Simulation summary

Q: What does r2SCAN with spin–orbit coupling give for K<sub>2</sub>YbCdAs<sub>2</sub> (potassium ytterbium cadmium arsenide) in P-4m2, tetragonal?
A: The spin splitting of the valence band is 32 meV, the CB spin splitting is 0.00 meV and the spin-splitting coefficient α<sub>CB</sub> is 0.05 eV Å.

Q: What does r2SCAN with spin–orbit coupling give for Sr2AgBr5 in C2/c?
A: The spin splitting of the valence band is 0.00 meV, the VB spin-splitting coefficient α is 0.00 eV Å, the CB spin splitting is 0.00 meV and the spin-splitting coefficient α<sub>CB</sub> is 0.00 eV Å.

Task: estimate the r2SCAN with spin–orbit coupling result for K2PbHgF6 in P4mm.
Answer: spin splitting of the valence band 0.00 meV, CB spin splitting 9 meV and spin-splitting coefficient α<sub>CB</sub> 0.22 eV Å

Q: What does r2SCAN with spin–orbit coupling give for C<sub>7</sub>H<sub>7</sub>NO<sub>4</sub> in Pna2<sub>1</sub>, orthorhombic?
A: The spin splitting of the valence band is 0.00 meV and the CB spin splitting is 0.00 meV.

Q: What does r2SCAN with spin–orbit coupling give for AcTeCl in Pnma?
A: The spin splitting of the valence band is 0.00 meV, the VB spin-splitting coefficient α is 0.00 eV Å, the CB spin splitting is 0.00 meV and the spin-splitting coefficient α<sub>CB</sub> is 0.00 eV Å.

Task: estimate the r2SCAN with spin–orbit coupling result for Mg<sub>2</sub>P<sub>2</sub>Se<sub>6</sub> in C2/m, monoclinic.
Answer: spin splitting of the valence band 0.00 meV, VB spin-splitting coefficient α 0.00 eV Å, CB spin splitting 0.00 meV and spin-splitting coefficient α<sub>CB</sub> 0.00 eV Å

Q: What does r2SCAN with spin–orbit coupling give for YVO<sub>4</sub> (yttrium vanadium oxide) in Cmcm, orthorhombic?
A: The spin splitting of the valence band is 0.00 meV, the VB spin-splitting coefficient α is 0.00 eV Å, the CB spin splitting is 0.00 meV and the spin-splitting coefficient α<sub>CB</sub> is 0.00 eV Å.

Q: What does r2SCAN with spin–orbit coupling give for CaTi<sub>2</sub>WO<sub>8</sub> (calcium titanium tungsten oxide) in C2/m, monoclinic?
A: The spin splitting of the valence band is 0.00 meV, the VB spin-splitting coefficient α is 0.00 eV Å, the CB spin splitting is 0.00 meV and the spin-splitting coefficient α<sub>CB</sub> is 0.00 eV Å.

Task: estimate the r2SCAN with spin–orbit coupling result for CsLiCeBr<sub>6</sub> (cesium lithium cerium bromide) in P-31c, trigonal.
Answer: spin splitting of the valence band 0.00 meV, VB spin-splitting coefficient α 0.00 eV Å, CB spin splitting 0.00 meV and spin-splitting coefficient α<sub>CB</sub> 0.00 eV Å

Task: estimate the r2SCAN with spin–orbit coupling result for LuAuS2 in P63/mmc.
Answer: spin splitting of the valence band 0.00 meV, VB spin-splitting coefficient α 0.00 eV Å, CB spin splitting 0.00 meV and spin-splitting coefficient α<sub>CB</sub> 0.00 eV Å

Q: What does r2SCAN with spin–orbit coupling give for Cs<sub>2</sub>KLiTe<sub>2</sub> (cesium potassium lithium telluride) in Ibam, orthorhombic?
A: The spin splitting of the valence band is 0.00 meV, the VB spin-splitting coefficient α is 0.00 eV Å, the CB spin splitting is 0.00 meV and the spin-splitting coefficient α<sub>CB</sub> is 0.00 eV Å.

Q: What does r2SCAN with spin–orbit coupling give for C<sub>11</sub>H<sub>18</sub>N<sub>2</sub>O<sub>3</sub>S<sub>2</sub> in P-1, triclinic?
A: The spin splitting of the valence band is 0.00 meV, the VB spin-splitting coefficient α is 0.00 eV Å, the CB spin splitting is 0.00 meV and the spin-splitting coefficient α<sub>CB</sub> is 0.00 eV Å.

Q: What does r2SCAN with spin–orbit coupling give for C<sub>18</sub>H<sub>12</sub>F<sub>4</sub> in P-1, triclinic?
A: The spin splitting of the valence band is 0.00 meV, the VB spin-splitting coefficient α is 0.00 eV Å, the CB spin splitting is 0.00 meV and the spin-splitting coefficient α<sub>CB</sub> is 0.00 eV Å.

Q: What does r2SCAN with spin–orbit coupling give for TaK<sub>2</sub>O<sub>3</sub>F in I4mm, tetragonal?
A: The spin splitting of the valence band is 0.00 meV and the CB spin splitting is 0.00 meV.

Task: estimate the r2SCAN with spin–orbit coupling result for SrCaTi<sub>2</sub>O<sub>6</sub> (strontium calcium titanium oxide) in Cmcm, orthorhombic.
Answer: spin splitting of the valence band 0.00 meV, VB spin-splitting coefficient α 0.00 eV Å, CB spin splitting 0.00 meV and spin-splitting coefficient α<sub>CB</sub> 0.00 eV Å

Q: What does r2SCAN with spin–orbit coupling give for SrFrAsO<sub>4</sub> in P2<sub>1</sub>/m, monoclinic?
A: The spin splitting of the valence band is 0.00 meV, the VB spin-splitting coefficient α is 0.00 eV Å, the CB spin splitting is 0.00 meV and the spin-splitting coefficient α<sub>CB</sub> is 0.00 eV Å.